DFT results

| formula | space group | system | method | remark | result | lab value |
|---|---|---|---|---|---|---|
| β-RbCO$_2$ | - | F atom occupying an O lattice site (site 1 of 2), on 1 of 16 sublattice sites | DFT-HSE06 | - | calculated width of the largest electronic gap close to E$_F$ 2.621 eV; calculated HOMO-LUMO gap 2.014 eV; total spin magnetic moment of the cell 1 μB; largest atomic spin magnetic moment 0.156 μB | - |
| cadmium mercury telluride Cd$_2$HgTe$_3$ | P3m1, No. 156 | Zn atom occupying a Cd lattice site (site 4 of 4), on 1 of 12 sublattice sites | DFT-r2SCAN | - | a 4.624 Å; c-axis lattice parameter 22.63 Å; average of the 4 shortest interatomic distances from the doping site 2.682 Å; per-atom volume change ΔV/V$_0$ -1.122 % | - |
| ordered ZrSnS$_{2.5}$Se$_{1.5}$ | P3m1, No. 156 | As atom occupying a S lattice site (site 4 of 5), on 1 of 20 sublattice sites | MACE-MPA-0+D3(BJ) (machine-learned potential) | - | substitution energy E$_{sub}$ 2.28 eV | - |
| tin zirconium bromide SnZrBr$_6$ | R$\bar{3}$, No. 148 | - | DFT-HSE06 | - | E$_f$ -1.31 eV/atom | - |
| Sr8Cu7Pd | Amm2 | close pair | DFT-PBEsol | - | N(E) within ~0.4 eV of E$_F$ 0.596 states/eV per atom | - |
| gallium iron nitride GaFe$_3$N$_4$ | P$\bar{4}$3m, No. 215 | - | PBEsol+SOC | doubtful: it includes the strain energy of another functional's geometry | formation energy referenced to the F$\bar{4}$3m phases of GaN and FeN 210.3 meV per atom | - |
| Al4PAsSb2 | Amm2 | Pb substituting for Al (next to 2 As and 2 Sb), 1 in 24 | DFT-HSE06 | - | calculated width of the largest electronic gap close to E$_F$ 0.855 eV; calculated HOMO-LUMO gap 0.000 eV | - |
| (100)-oriented intermetallic MoRu$_4$Al$_3$ surface | I4/mmm, No. 139 | 10.6 Å thick layer | HISS | - | calculated band gap E$_g$ 0.00 eV | - |
| hafnium molybdenum carbide Hf$_2$Mo$_2$C$_3$ | C2/m, No. 12 | (110) surface plane, 9.0 Å thick layer | r2SCAN+rVV10 | - | calculated band gap E$_g$ 0.00 eV | - |
| strontium manganese fluoride SrMn$_2$F$_6$ | P$\bar{3}$1m, No. 162 | (10$\bar{1}$1) surface plane, 7.0 Å thick layer | DFT-PBEsol | doubtful: the result may have an error that comes from the set-up or the analysis | largest atomic spin magnetic moment 4.278 μB | - |
| zinc ruthenium silicide ZnRu$_7$Si$_8$ | I4/mmm, No. 139 | closely spaced impurity pair | PET-OMat-S (machine-learned potential) | - | defect pairing energy (negative when pairing is favourable) -0.353 eV | - |
| molybdenum telluride Mo$_3$Te$_4$ | R$\bar{3}$, No. 148 | Mn atom occupying a Mo lattice site, on 1 of 12 sublattice sites | DFT-r2SCAN | - | substitution energy E$_{sub}$ 0.63 eV | - |
| NaGeSbO5 | C2/c | Sn substituting for Ge, 1 in 6 | DFT-r2SCAN | - | a 6.751 Å; b 8.989 Å; c-axis lattice parameter 7.276 Å; average of the 4 shortest interatomic distances from the doping site 1.933 Å; per-atom volume change ΔV/V$_0$ 1.637 % | - |
| barium rhodium gallium arsenide BaRh$_2$GaAs | I4mm, No. 107 | Hg atom occupying a Ga lattice site, on 1 of 5 sublattice sites | optB88-vdW | - | N(E) within ~0.4 eV of E$_F$ 0.344 states/eV per atom | - |
| SrCaGa2 | Amm2 | (010) surface, 8.2 Å film | DFT (LDA) | - | workfunction 2.17 eV | - |
| 6H-ZnS | P63mc | Hg substituting for Zn (site 1 of 3), 1 in 24 | r2SCANh | - | calculated width of the largest electronic gap close to E$_F$ 3.094 eV; calculated HOMO-LUMO gap 3.094 eV | undoped ZnS (6H, P63mc): band gap 3.84 eV |
| (10$\bar{1}$0)-oriented intermetallic Sc$_3$Ru$_2$PdIn$_3$ surface | P$\bar{6}$2m, No. 189 | 19.8 Å thick layer | r2SCAN+SOC | - | workfunction 3.80 eV | - |
| alpha-PbO2 | Pbcn | Ga substituting for Pb, 1 in 8 | AM05 | - | calculated HOMO-LUMO gap 0.000 eV | - |
| intermetallic Hf$_3$Co$_7$Ni$_2$ | C2/m, No. 12 | neutral Hf vacancy defect (20-fold site), relative to the pure elements, supercell of 36 atoms | DFT-PBEsol | - | defect formation enthalpy ΔH$_f$ 5.19 eV | - |
| scandium niobium germanide ScNbGe | P4/nmm, No. 129 | (001) surface plane, 14.8 Å thick layer | SCAN+rVV10 | - | workfunction 2.71 eV | - |
| gamma-AlTi | - | Fe atom occupying an Al lattice site, Fe doping level: 6.25% | OFR2 | - | N(E) within ~0.4 eV of E$_F$ 0.847 states/eV per atom | - |
| GeSiC2 | R3m | neutral Ge vacancy, 28-atom cell, from the pure elements | r2SCAN+D3(BJ) | - | defect formation enthalpy ΔH$_f$ 4.46 eV | - |
| Mn2As2O7 | C2/m | (110) surface, 10.4 Å film | HSE12 | not the ground state | total magnetic moment per atom 0.91 Bohr magnetons per atom | - |
| yttrium silver sulfide YAgS$_2$ | - | film with its surfaces parallel to the (001) planes, with a thickness of about 12 Å, orientation given in the ordered crystal's own axes | DFT-PBEsol | - | electron affinity 3.67 eV | - |